Calculated properties

RPBE//rev-vdW-DF2 gives the reaction Si3H8* → SiH3SiH2SiH2* + H* on Si-terminated IrSi(011) (axes b < a < c) precovered with 2.5 CH2CHCH2 per nm² (slab area 1.57 × 10⁻¹⁴ cm² per cell) (remark: not checked against measurements; it may split as it lands; the layer rearranges into a higher form than its reference, and a lower one may exist; an adsorbate has partly split; an adsorbed state may be short-lived) a reaction energy with each species adsorbed separately of -0.51 eV.
rev-vdW-DF2 gives CO2(ads) → CO(ads) + O(ads) on Ir(111) with a preadsorbed CO density of 7.8 nm⁻² (slab area 1.03 × 10⁻¹⁴ cm² per cell) (remark: not checked against measurements; the layer rearranges into a higher form than its reference, and a lower one may exist) a reaction energy with each species adsorbed separately of -0.03 eV.